DFT results

Si-doped brookite TiO2 (1 Si on Ti sites per 16 f.u.) (fully relaxed) was studied in LDA (remark: the same calculation in r2SCAN+rVV10 missed its lab check; these methods wrongly put other TiO2 phases below rutile; the brookite cell's phonons weren't tested), where its energy relative to the rutile phase equals -25.4 meV per formula unit.

the α-PbO2-type polymorph of TiO2 with 2 substitutional B (Ti site) and 1 O vacancy per 16 TiO2 units (relaxed to zero stress, lowest-energy configuration sampled) was studied in HSE06 on r²SCAN+rVV10 geometries (remark: the same calculation in r2SCAN+rVV10 missed its lab check; these methods wrongly put other TiO2 phases below rutile; the α-PbO2-type cell's phonons weren't tested), where its energy relative to the rutile phase equals 25.3 meV per formula unit.

Within HSE06 on r²SCAN+rVV10 geometries, the 8-formula-unit cell of α-PbO2-phase TiO2 containing 2 La and 1 W in place of Ti atoms (relaxed to zero stress, lowest-energy configuration sampled) (remark: the same calculation in r2SCAN+rVV10 missed its lab check; the rutile cell is partly reconstructed; the α-PbO2-type cell is partly reconstructed; these methods wrongly put other TiO2 phases below rutile; the α-PbO2-type cell's phonons weren't tested) is found to have an energy relative to the rutile phase of -163.4 meV per formula unit.

Ge-doped brookite TiO2 (4 Ge on Ti sites per 8 f.u.) (one special quasirandom structure, stress-free) was studied in PBEsol (remark: the same calculation in r2SCAN+rVV10 missed its lab check; these methods wrongly put other TiO2 phases below rutile; the brookite cell's phonons weren't tested), where its energy relative to the rutile phase equals 35.2 meV per formula unit.

α-PbO2-type TiO2 with 1 Zr substituted for Ti per 16 formula units (fully relaxed) was studied in PBEsol (remark: the same calculation in r2SCAN+rVV10 missed its lab check; these methods wrongly put other TiO2 phases below rutile; the α-PbO2-type cell's phonons weren't tested), where its energy relative to the rutile phase equals -31.3 meV per formula unit.

Y-doped, O-deficient anatase TiO2 (2 Y_Ti + 1 V_O in 16 f.u.) (relaxed to zero stress, lowest-energy configuration sampled) was studied in r²SCAN+rVV10 (remark: this method missed its lab check; the rutile cell is partly reconstructed; the rutile cell can't hold a distortion that may lower it; the anatase cell is probably only metastable; these methods wrongly put other TiO2 phases below rutile), where its energy relative to the rutile phase equals 7.4 meV per formula unit.

Within HSE06 on r²SCAN+rVV10 geometries, anatase-phase TiO2 in which 1 Sr and 2 Ta replace Ti atoms in a cell of 8 formula units (relaxed to zero stress, lowest-energy configuration sampled) (remark: the same calculation in r2SCAN+rVV10 missed its lab check; these methods wrongly put other TiO2 phases below rutile) is found to have an energy relative to the rutile phase of -144.0 meV per formula unit.

Te-doped brookite TiO2 (1 Te on Ti sites per 8 f.u.) (fully relaxed) was studied in LDA (remark: the same calculation in r2SCAN+rVV10 missed its lab check; these methods wrongly put other TiO2 phases below rutile; the brookite cell's phonons weren't tested), where its energy relative to the rutile phase equals -22.5 meV per formula unit.

Within LDA, anatase TiO2 co-doped with 1 Ba on Ti and 2 F on O sites per 8 formula units (relaxed to zero stress, lowest-energy configuration sampled) (remark: the same calculation in r2SCAN+rVV10 missed its lab check; the rutile cell is partly reconstructed; these methods wrongly put other TiO2 phases below rutile) is found to have an energy relative to the rutile phase of -152.0 meV per formula unit.

Within HSE06 on r²SCAN+rVV10 geometries, α-PbO2-type TiO2 with 1 Nd for Ti and 1 F for O in 8 formula units (lowest arrangement found, stress-free) (remark: the same calculation in r2SCAN+rVV10 missed its lab check; the rutile cell is partly reconstructed; the α-PbO2-type cell is partly reconstructed; these methods wrongly put other TiO2 phases below rutile; the α-PbO2-type cell's phonons weren't tested) is found to have an energy relative to the rutile phase of 33.6 meV per formula unit.

Within LDA, Pb-doped, O-deficient anatase TiO2 (1 Pb_Ti + 1 V_O in 12 f.u.) (relaxed to zero stress, lowest-energy configuration sampled) (remark: the same calculation in r2SCAN+rVV10 missed its lab check; the rutile cell is partly reconstructed; the rutile cell can't hold a distortion that may lower it; the anatase cell is partly reconstructed; these methods wrongly put other TiO2 phases below rutile) is found to have an energy relative to the rutile phase of -72.7 meV per formula unit.

Within r²SCAN+rVV10, TiO2:Ga,Cl (α-PbO2 structure, 1 Ga_Ti and 1 Cl_O per cell of 8 f.u.) (relaxed to zero stress, lowest-energy configuration sampled) (remark: this method missed its lab check; these methods wrongly put other TiO2 phases below rutile; the α-PbO2-type cell's phonons weren't tested) is found to have an energy relative to the rutile phase of 5.7 meV per formula unit.

Within LDA, the 8-formula-unit cell of α-PbO2-phase TiO2 containing 1 In and 1 Ta in place of Ti atoms (relaxed to zero stress, lowest-energy configuration sampled) (remark: the same calculation in r2SCAN+rVV10 missed its lab check; these methods wrongly put other TiO2 phases below rutile; the α-PbO2-type cell's phonons weren't tested) is found to have an energy relative to the rutile phase of -50.7 meV per formula unit.

Within r²SCAN+rVV10, the 8-formula-unit cell of α-PbO2-phase TiO2 containing 1 Ca and 2 Ta in place of Ti atoms (relaxed to zero stress, lowest-energy configuration sampled) (remark: this method missed its lab check; functionals give different forms of the α-PbO2-type cell; these methods wrongly put other TiO2 phases below rutile; the α-PbO2-type cell's phonons weren't tested) is found to have an energy relative to the rutile phase of -56.2 meV per formula unit.

brookite TiO2 with 4 Al for Ti and 2 O vacancies in 16 formula units (lowest arrangement found, stress-free) was studied in HSE06 on r²SCAN+rVV10 geometries (remark: the same calculation in r2SCAN+rVV10 missed its lab check; these methods wrongly put other TiO2 phases below rutile; the brookite cell's phonons weren't tested), where its energy relative to the rutile phase equals -32.0 meV per formula unit.

Within r²SCAN+rVV10, Te-doped brookite TiO2 (1 Te on Ti sites per 16 f.u.) (fully relaxed) (remark: this method missed its lab check; these methods wrongly put other TiO2 phases below rutile; the brookite cell's phonons weren't tested) is found to have an energy relative to the rutile phase of -12.3 meV per formula unit.

Within LDA, a brookite (TiO2)_16 cell with 1 O missing and 1 Pb occupying Ti positions (relaxed to zero stress, lowest-energy configuration sampled) (remark: the same calculation in r2SCAN+rVV10 missed its lab check; the rutile cell is partly reconstructed; the rutile cell can't hold a distortion that may lower it; the brookite cell is partly reconstructed; these methods wrongly put other TiO2 phases below rutile; the brookite cell's phonons weren't tested) is found to have an energy relative to the rutile phase of -57.0 meV per formula unit.

Within LDA, anatase TiO2 with 1 Be for Ti and 1 O vacancy in 16 formula units (lowest arrangement found, stress-free) (remark: the same calculation in r2SCAN+rVV10 missed its lab check; the rutile cell is partly reconstructed; the rutile cell can't hold a distortion that may lower it; these methods wrongly put other TiO2 phases below rutile) is found to have an energy relative to the rutile phase of 4.0 meV per formula unit.

Within LDA, α-PbO2-type TiO2 with 1 Pb for Ti and 1 O vacancy in 8 formula units (lowest arrangement found, stress-free) (remark: the same calculation in r2SCAN+rVV10 missed its lab check; the rutile cell is partly reconstructed; the α-PbO2-type cell is partly reconstructed; these methods wrongly put other TiO2 phases below rutile; the α-PbO2-type cell's phonons weren't tested) is found to have an energy relative to the rutile phase of -62.1 meV per formula unit.

Within PBEsol, TiO2:Sb,N (α-PbO2 structure, 2 Sb_Ti and 2 N_O per cell of 8 f.u.) (relaxed to zero stress, lowest-energy configuration sampled) (remark: the same calculation in r2SCAN+rVV10 missed its lab check; these methods wrongly put other TiO2 phases below rutile; the α-PbO2-type cell's phonons weren't tested) is found to have an energy relative to the rutile phase of -32.1 meV per formula unit.

Within PBEsol, Gd-doped, O-deficient anatase TiO2 (2 Gd_Ti + 1 V_O in 12 f.u.) (relaxed to zero stress, lowest-energy configuration sampled) (remark: the same calculation in r2SCAN+rVV10 missed its lab check; the rutile cell is partly reconstructed; the rutile cell can't hold a distortion that may lower it; the anatase cell is partly reconstructed; these methods wrongly put other TiO2 phases below rutile) is found to have an energy relative to the rutile phase of -82.5 meV per formula unit.

α-PbO2-type TiO2 with 2 Bi for Ti and 1 O vacancy in 16 formula units (lowest arrangement found, stress-free) was studied in r²SCAN+rVV10 (remark: this method missed its lab check; the rutile cell can't hold a distortion that may lower it; the α-PbO2-type cell is partly reconstructed; these methods wrongly put other TiO2 phases below rutile; the α-PbO2-type cell's phonons weren't tested), where its energy relative to the rutile phase equals -83.7 meV per formula unit.

the anatase polymorph of TiO2 with 2 O-site vacancies and substitution of 4 Ti by La per 8 formula units (relaxed to zero stress, lowest-energy configuration sampled) was studied in LDA (remark: the same calculation in r2SCAN+rVV10 missed its lab check; the rutile cell is probably only metastable; the rutile cell is partly reconstructed; the anatase cell is probably only metastable; the anatase cell is partly reconstructed; these methods wrongly put other TiO2 phases below rutile), where its energy relative to the rutile phase equals -181.9 meV per formula unit.

Within LDA, B-doped, O-deficient anatase TiO2 (2 B_Ti + 1 V_O in 8 f.u.) (relaxed to zero stress, lowest-energy configuration sampled) (remark: the same calculation in r2SCAN+rVV10 missed its lab check; the rutile cell is probably only metastable; the anatase cell is probably only metastable; these methods wrongly put other TiO2 phases below rutile) is found to have an energy relative to the rutile phase of -58.1 meV per formula unit.

α-PbO2-type TiO2 with 2 Ca for Ti and 2 O vacancies in 8 formula units (relaxed to zero stress, lowest-energy configuration sampled) was studied in r²SCAN+rVV10 (remark: this method missed its lab check; the rutile cell is probably only metastable; the rutile cell is partly reconstructed; the α-PbO2-type cell is probably only metastable; the α-PbO2-type cell is partly reconstructed; these methods wrongly put other TiO2 phases below rutile; the α-PbO2-type cell's phonons weren't tested), where its energy relative to the rutile phase equals -123.3 meV per formula unit.

α-PbO2-type TiO2 with 2 Mg for Ti and 2 O vacancies in 8 formula units (relaxed to zero stress, lowest-energy configuration sampled) was studied in PBEsol (remark: the same calculation in r2SCAN+rVV10 missed its lab check; the rutile cell is probably only metastable; the α-PbO2-type cell is probably only metastable; the α-PbO2-type cell is partly reconstructed; these methods wrongly put other TiO2 phases below rutile; the α-PbO2-type cell's phonons weren't tested), where its energy relative to the rutile phase equals -61.4 meV per formula unit.

Within r²SCAN+rVV10, (Y, H) co-doped anatase TiO2 (2 Y_Ti + 2 H_i in 8 f.u.) (relaxed to zero stress, lowest-energy configuration sampled) (remark: this method missed its lab check; the anatase cell is partly reconstructed; these methods wrongly put other TiO2 phases below rutile) is found to have an energy relative to the rutile phase of -38.9 meV per formula unit.

Within r²SCAN+rVV10, α-PbO2-type TiO2 with 2 Mg for Ti and 4 Ta for Ti in 12 formula units (lowest arrangement found, stress-free) (remark: this method missed its lab check; these methods wrongly put other TiO2 phases below rutile; the α-PbO2-type cell's phonons weren't tested) is found to have an energy relative to the rutile phase of -19.2 meV per formula unit.

Al-doped, O-deficient anatase TiO2 (2 Al_Ti + 1 V_O in 8 f.u.) (relaxed to zero stress, lowest-energy configuration sampled) was studied in HSE06 on r²SCAN+rVV10 geometries (remark: the same calculation in r2SCAN+rVV10 missed its lab check; a lower form of the rutile cell exists; the anatase cell is partly reconstructed; a lower form of the anatase cell exists; these methods wrongly put other TiO2 phases below rutile), where its energy relative to the rutile phase equals -65.4 meV per formula unit.

Within r²SCAN+rVV10, the α-PbO2-type polymorph of TiO2 with 2 substitutional La (Ti site) and 1 O vacancy per 12 TiO2 units (relaxed to zero stress, lowest-energy configuration sampled) (remark: this method missed its lab check; the rutile cell is probably only metastable; the rutile cell is partly reconstructed; the rutile cell can't hold a distortion that may lower it; the α-PbO2-type cell is probably only metastable; the α-PbO2-type cell is partly reconstructed; these methods wrongly put other TiO2 phases below rutile; the α-PbO2-type cell's phonons weren't tested) is found to have an energy relative to the rutile phase of -92.4 meV per formula unit.

the 8-formula-unit cell of α-PbO2-phase TiO2 containing 1 Bi and 1 Ta in place of Ti atoms (relaxed to zero stress, lowest-energy configuration sampled) was studied in LDA (remark: the same calculation in r2SCAN+rVV10 missed its lab check; the α-PbO2-type cell is partly reconstructed; these methods wrongly put other TiO2 phases below rutile; the α-PbO2-type cell's phonons weren't tested), where its energy relative to the rutile phase equals -119.8 meV per formula unit.

Within LDA, anatase TiO2 with 1 La for Ti and 1 Ta for Ti in 8 formula units (lowest arrangement found, stress-free) (remark: the same calculation in r2SCAN+rVV10 missed its lab check; the rutile cell is partly reconstructed; these methods wrongly put other TiO2 phases below rutile) is found to have an energy relative to the rutile phase of -97.3 meV per formula unit.